Calculated properties

Within r²SCAN+U+rVV10, triclinic CoAuF6 (space group P-1) is found to have a K/G of 2.20, a compressional wave velocity of 3.05 km/s, a transverse elastic wave velocity v_t of 1.62 km/s, a mean acoustic wave velocity of 1.81 km/s, a T_Debye of 229 K and a minimum lattice thermal conductivity of 0.63 W/(m·K). Within DFT-r2SCAN, Ag7Zn5 (space group C2/m) is found to have a per-atom electron population of the occupied Ag(4d) states of 9.9, an E_F-referenced center of mass of the occupied Ag 4d partial DOS of -5.14 eV, a per-atom electron population of the occupied Zn(3d) states of 10 and an E_F-referenced center of mass of the occupied Zn 3d partial DOS of -7.81 eV.